Q: What does PBEsol give for Ba4Ca2SnGeTe8 in C2/m?
A: The energy of mixing ΔE_mix (reference states: Ba2CaSnTe4 and Ba2CaGeTe4, both in space group P2/m) is 1.938 meV atom⁻¹.